Crystal, Space group, System, Functional, Remark, Result, measured
In2Pd, P4/mmm, -, GGA-PBEsol, -, density of states within about 0.2 eV of the Fermi energy 0.379 states/eV per atom; mean Fermi velocity ⟨vF⟩ 9.780 10⁵ m/s; Voigt–Reuss–Hill shear modulus 23.44 GPa; Hill Young's modulus EH 64.13 GPa; single-crystal elastic constant C11 97.86 GPa; single-crystal elastic constant C12 55.19 GPa, -
BiGd2O2, I4/mmm, "+1% strain along the [001] axis, no transverse cell relaxation", GGA-PBEsol, -, lowest zone-center optical phonon frequency (negative if imaginary) 55.15 1/cm, -
GaIn2Cu3Te6, Cm, -, HSEsol, -, computed band gap 0.00 eV, -
Zn2Mg3Te5, I-4m2, at the lattice parameters of Cd3Zn2Te5, GGA-PBEsol, -, lowest zone-center optical phonon frequency (negative if imaginary) 32.47 1/cm, -
rhombohedral boron monosulfide, -, -, HSE, doubtful: it includes the strain energy of another functional's geometry, total energy with respect to the R3m structure -5.05 meV/atom, -
Ga2Cu2O5, R3m, -, SevenNet-l3i5 (machine-learned potential), -, Voigt–Reuss–Hill shear modulus 24.18 GPa; Hill Young's modulus EH 69.17 GPa; single-crystal elastic constant C11 203.2 GPa; single-crystal elastic constant C12 160.3 GPa; single-crystal elastic constant C13 131.3 GPa; single-crystal elastic constant C33 245.4 GPa, -
B2PN, R3m, -, PET-OMAD-S (machine-learned potential), -, bulk modulus K 219 GPa, -
CuPdAg4, C2/m, -, r²SCAN+SOC, -, computed band gap 0.00 eV, -
stannite ZnAg2SiS4, -, -, r²SCAN+D3(BJ)-ATM+SOC, -, computed band gap 1.70 eV, ZnAg2SiS4 (Pc): optical gap 3.28 eV
Th3S3H3IBr2, Cm, -, HSE06+D3(BJ), doubtful, hole eff. mass (directional harmonic avg.) 0.914 m0, -
Cd5ZnMgTe7, Cm, -, HSE, -, lattice constant a 32.78 Å; unit-cell parameter b 4.588 Å; cell length c 6.483 Å; ρ_calc 5.367 g/cm³; mean NN distance 2.778 Å; β (conventional cell) 101.4 deg, -
TiHf3C4, Pm-3m, -, PET-OMAD-S (machine-learned potential), -, atomic volume 11.7 A^3/atom, -
dizirconium silicide (Zr2Si), I4/mcm, -, PET-MAD-S 1.6 (machine-learned potential), without LO-TO splitting, ω_max(Γ) 317 1/cm, -
Ca2AgO6I, R3, +4.5% uniaxial strain along [1-100], MACE-MPA-0+D3(BJ) (machine-learned potential), -, atomic volume 14.3 A^3/atom, -
Ga2HfSc3C2, P3m1, -, LAK, -, computed band gap 0.00 eV, -
BiCaBaBr, R-3m, -, DSH, -, computed minimum direct band gap 2.821 eV, -
BaSrSn2Se4, P2/m, -, GGA-PBEsol, -, bulk modulus K 48 GPa, -
Ba3SrZn2P2Sb2, Pm, on the lattice of Ba3SrZn2As2Sb2, GGA-PBEsol, without LO-TO splitting, ω_max(Γ) 343 1/cm, -
ZnTiN2, I-42d, -, optB88-vdW, doubtful: it includes the strain energy of another functional's geometry, formation energy per atom -1.03 eV atom⁻¹, -
K3RbN4F2, Cm, under 5 GPa pressure, r²SCAN, -, lattice constant a 13.96 Å; unit-cell parameter b 3.548 Å; cell length c 6.767 Å; ρ_calc 2.957 g/cm³; mean NN distance 2.014 Å; shortest Rb–X distance (X in the first shell) 2.677 Å, -
GeSi6C, P3m1, -, SG4, without LO-TO splitting, ω_max(Γ) 631 1/cm, -
P2Se, P2_1/m, -, HSE06+D3(BJ), -, formation energy per atom -0.02 eV atom⁻¹, -
Sc2SbAsO6, R3m, -, HSE, doubtful: it includes the strain energy of another functional's geometry, formation energy per atom -2.45 eV atom⁻¹, -
NiFeNbSi2, I-4m2, -, HSE, -, atomic volume 12.6 A^3/atom, -